DFT results

Fe₃CoNi₂ (P4/mmm), +1% biaxial strain in the (001) plane
functional: MEAM (force field)
strain-induced change in total energy: 1.643 meV per atom
half-trace of the in-plane stress tensor (compression negative): 2.212 GPa